Calculated properties

GaTaMnC [P3̄m1] by MACE-MPA-0 (machine-learned potential) -> elastic tensor component C44 107.5 GPa, polycrystalline Poisson's ratio ν (Hill average) 0.260, polycrystalline longitudinal sound velocity 5.357 km/s, transverse elastic wave velocity in the polycrystal 3.053 km/s, Debye characteristic temperature from elastic data 433.4 K
CaRh4P3 [P4/mmm] by PET-MAD-S 1.6 (machine-learned potential) -> elastic tensor component C44 70.80 GPa, polycrystalline Poisson's ratio ν (Hill average) 0.257, polycrystalline longitudinal sound velocity 5.871 km/s, transverse elastic wave velocity in the polycrystal 3.359 km/s, Debye characteristic temperature from elastic data 450.5 K
Cd₂CaSr [Fm3̄m] by DFT-PBEsol -> elastic tensor component C44 25.02 GPa, direction-averaged Drude plasma frequency 5.096 eV, ρ0λ averaged over transport directions 12.98 10⁻¹⁶ Ω m², polycrystalline Poisson's ratio ν (Hill average) 0.266, polycrystalline longitudinal sound velocity 3.310 km/s, transverse elastic wave velocity in the polycrystal 1.870 km/s
HfZrO₄ [I4₁/a] by DFT-r2SCAN -> elastic tensor component C44 24.55 GPa, highest Γ-point phonon frequency of the simulation cell 718.7 cm^-1, polycrystalline Poisson's ratio ν (Hill average) 0.344
MoIr2Cu [P4/mmm] by PET-OMat-S (machine-learned potential) -> elastic tensor component C44 144.7 GPa, polycrystalline Poisson's ratio ν (Hill average) 0.290, polycrystalline longitudinal sound velocity 4.980 km/s, transverse elastic wave velocity in the polycrystal 2.710 km/s, Debye characteristic temperature from elastic data 371.8 K
Sr3SeTe2 [P-3m1] by PET-OMAD-S (machine-learned potential) -> elastic tensor component C44 31.03 GPa, polycrystalline Poisson's ratio ν (Hill average) 0.246, polycrystalline longitudinal sound velocity 3.715 km/s, transverse elastic wave velocity in the polycrystal 2.157 km/s, Debye characteristic temperature from elastic data 220.3 K
IrRu₃GeSi₃ [R3] by PET-OMat-S (machine-learned potential) -> elastic tensor component C44 59.52 GPa, polycrystalline Poisson's ratio ν (Hill average) 0.325, polycrystalline longitudinal sound velocity 5.119 km/s, transverse elastic wave velocity in the polycrystal 2.608 km/s, Debye characteristic temperature from elastic data 363.0 K
Cd₅ZnSe₂Te₄ [P3m1] by PET-OMat-S (machine-learned potential) -> elastic tensor component C44 12.91 GPa, polycrystalline Poisson's ratio ν (Hill average) 0.329, polycrystalline longitudinal sound velocity 3.262 km/s, transverse elastic wave velocity in the polycrystal 1.649 km/s, Debye characteristic temperature from elastic data 171.6 K
Cd₃BeO₄ [I4̄2m] by MACE-MPA-0 (machine-learned potential) -> elastic tensor component C44 45.15 GPa, polycrystalline Poisson's ratio ν (Hill average) 0.364, polycrystalline longitudinal sound velocity 5.048 km/s, transverse elastic wave velocity in the polycrystal 2.333 km/s, Debye characteristic temperature from elastic data 327.4 K
CaIn2PbI6 [R3] by PET-OMat-S (machine-learned potential) -> elastic tensor component C44 5.55 GPa, highest Γ-point phonon frequency of the simulation cell 144.4 cm^-1, polycrystalline Poisson's ratio ν (Hill average) 0.375, polycrystalline longitudinal sound velocity 2.129 km/s, transverse elastic wave velocity in the polycrystal 0.953 km/s, Debye characteristic temperature from elastic data 89.23 K
GeSi9 [R3m] by PET-MAD-S 1.6 (machine-learned potential) -> elastic tensor component C44 48.93 GPa, polycrystalline Poisson's ratio ν (Hill average) 0.237, calculated Vickers hardness (empirical relation) 8.243 GPa, polycrystalline longitudinal sound velocity 7.732 km/s, transverse elastic wave velocity in the polycrystal 4.540 km/s, Debye characteristic temperature from elastic data 548.4 K
NiSc₂Mg [P4/mmm] by MACE-MPA-0 (machine-learned potential) -> elastic tensor component C44 42.07 GPa, polycrystalline Poisson's ratio ν (Hill average) 0.286, polycrystalline longitudinal sound velocity 5.239 km/s, transverse elastic wave velocity in the polycrystal 2.867 km/s, Debye characteristic temperature from elastic data 351.9 K
Zn3SeTe2 [I-4m2] by Stillinger-Weber (force field) -> elastic tensor component C44 31.37 GPa, polycrystalline Poisson's ratio ν (Hill average) 0.320, polycrystalline longitudinal sound velocity 4.311 km/s, transverse elastic wave velocity in the polycrystal 2.217 km/s, Debye characteristic temperature from elastic data 247.9 K
Al₈CoTi₂ [P4/mmm] by MACE-MPA-0 (machine-learned potential) -> elastic tensor component C44 85.98 GPa, polycrystalline Poisson's ratio ν (Hill average) 0.244, polycrystalline longitudinal sound velocity 7.607 km/s, transverse elastic wave velocity in the polycrystal 4.427 km/s, Debye characteristic temperature from elastic data 589.6 K
tantalum tetraboride (TaB₄) [P6₃/mmc] by PET-OMAD-S (machine-learned potential) -> elastic tensor component C44 128.8 GPa, polycrystalline Poisson's ratio ν (Hill average) 0.236, polycrystalline longitudinal sound velocity 7.143 km/s, transverse elastic wave velocity in the polycrystal 4.200 km/s, Debye characteristic temperature from elastic data 676.8 K
HfNi3Zn4 [I4/mmm] by MACE-MPA-0 (machine-learned potential) -> elastic tensor component C44 67.96 GPa, polycrystalline Poisson's ratio ν (Hill average) 0.338, polycrystalline longitudinal sound velocity 4.508 km/s, transverse elastic wave velocity in the polycrystal 2.228 km/s, Debye characteristic temperature from elastic data 310.9 K
Ca₃Si₅ [P6̄2m] by PET-OMAD-S (machine-learned potential) -> elastic tensor component C44 43.24 GPa, polycrystalline Poisson's ratio ν (Hill average) 0.167, polycrystalline longitudinal sound velocity 6.555 km/s, transverse elastic wave velocity in the polycrystal 4.143 km/s, Debye characteristic temperature from elastic data 489.7 K
Fe₄NbSc [F4̄3m] by DFT-PBEsol -> elastic tensor component C44 94.98 GPa, largest local magnetic moment (spin contribution) 1.652 μB, polycrystalline Poisson's ratio ν (Hill average) 0.311, polycrystalline longitudinal sound velocity 6.118 km/s, transverse elastic wave velocity in the polycrystal 3.205 km/s, Debye characteristic temperature from elastic data 453.5 K
GaRu₂P [P4/mmm] by PET-MAD-S 1.6 (machine-learned potential) -> elastic tensor component C44 64.22 GPa, polycrystalline Poisson's ratio ν (Hill average) 0.333, polycrystalline longitudinal sound velocity 5.861 km/s, transverse elastic wave velocity in the polycrystal 2.930 km/s, Debye characteristic temperature from elastic data 417.5 K
BeCdHg3S5 [R3m] by SevenNet-l3i5+D3(BJ) (machine-learned potential) -> elastic tensor component C44 10.74 GPa, polycrystalline Poisson's ratio ν (Hill average) 0.426, polycrystalline longitudinal sound velocity 3.425 km/s, transverse elastic wave velocity in the polycrystal 1.230 km/s, Debye characteristic temperature from elastic data 145.7 K
Ga2AlPAs2 [I-4m2] by GFN1-xTB (tight binding) -> elastic tensor component C44 39.13 GPa, polycrystalline Poisson's ratio ν (Hill average) 0.283, calculated Vickers hardness (empirical relation) 4.734 GPa, polycrystalline longitudinal sound velocity 4.946 km/s, transverse elastic wave velocity in the polycrystal 2.719 km/s, Debye characteristic temperature from elastic data 318.9 K
Au₃Nb₄ [P6/mmm] by MACE-MPA-0 (machine-learned potential) -> elastic tensor component C44 57.10 GPa, polycrystalline Poisson's ratio ν (Hill average) 0.343, polycrystalline longitudinal sound velocity 4.698 km/s, transverse elastic wave velocity in the polycrystal 2.300 km/s, Debye characteristic temperature from elastic data 292.9 K
In3As2Sb [P31m] by DFT-PBEsol -> elastic tensor component C44 19.26 GPa, polycrystalline Poisson's ratio ν (Hill average) 0.301, calculated Vickers hardness (empirical relation) 3.491 GPa, polycrystalline longitudinal sound velocity 3.797 km/s, transverse elastic wave velocity in the polycrystal 2.026 km/s, Debye characteristic temperature from elastic data 216.2 K
ScYSb [P4/nmm] by MACE-MPA-0 (machine-learned potential) -> elastic tensor component C44 41.46 GPa, polycrystalline Poisson's ratio ν (Hill average) 0.250, polycrystalline longitudinal sound velocity 4.823 km/s, transverse elastic wave velocity in the polycrystal 2.784 km/s, Debye characteristic temperature from elastic data 311.2 K